Computed values

* ordered Hf0.5Ti0.5B2 (space group P6/mmm, no. 191): r2SCAN bandwidth of hyperbolic dispersion 0.00 eV, CIE 1976 a,b chroma 4, CIELAB lightness 78.5, a* (CIE 1976 L*a*b*) -1, color coordinate b* 4, minimum principal-axis plasma energy ħω_p,min 3.73 eV
* MnO4Ti (space group P21/c, no. 14): harmonic phonons (r2SCAN+U, with PBEsol+U's Born charges) minimum Γ-point optical phonon frequency using r2SCAN with a Hubbard U correction (imaginary modes negative) 129 1/cm, r2SCAN+U maximum zone-center phonon frequency without the nonanalytic correction 797 1/cm, r2SCAN+U frequency of the lowest cell-doubling zone-boundary phonon (imaginary modes listed as negative) 99 1/cm, imaginary soft-mode frequency from r2SCAN with a Hubbard U correction (most negative value, 0 if none) 0 1/cm, phonon ω_max (r2SCAN+U) 804 1/cm, average phonon frequency (r2SCAN+U) 411 1/cm
* CuMgO2 (space group Cmme): HSE06 (remark: without scattering by spins) BTE-calculated a-axis lattice thermal conductivity κ_L at T = 300 K at the HSE06 level 17.02 W/m·K, lattice thermal conductivity along the b axis at 300 K from the Boltzmann transport equation with HSE06 18.51 W/m·K, BTE-predicted c-direction phonon thermal conductivity κ_ph at 300 K in HSE06 16.88 W/m·K, direction-averaged LTC in the isotopically pure limit at 300 K (phonon BTE at the HSE06 level) 17.95 W/m·K, κ_ph at 300 K along the most thermally conductive direction, from the BTE at the HSE06 level 18.51 W/m·K
* RbLiBeTe2 (space group Cmme), gap: HSE06, wavelength: 589, thickness: 500: r2SCAN+rVV10 with independent particles and HSE06's gap, at long wavelengths index of refraction n(λ → ∞) at the independent-particle level 2.27, Δn(ω→0) in the IPA 0.068